Task: estimate the DFT-PBEsol result for ZnAl2O4 spinel [Fd-3m] (at 3 GPa).
Answer: calculated smallest direct gap 4.089 eV

Q: What does DFT (r2SCAN) give for TiSi3C4 [P-4m2] (+2% biaxial strain in the (001) plane, other dimensions held)?
A: The calculated smallest direct gap is 1.717 eV.

Task: estimate the HSE06@PBE result for ordered Ga0.75Al0.25As [I-42m, #121].
Answer: calculated smallest direct gap 1.588 eV
As measured, Ga0.75Al0.25As (alloy, F-43m) has a band gap of 1.81 eV (film, 300 K, direct, reflectivity).

Q: What does HSE06@PBE give for Be1 S2 Zn1 [P-4m2, #115]?
A: The calculated smallest direct gap is 4.208 eV.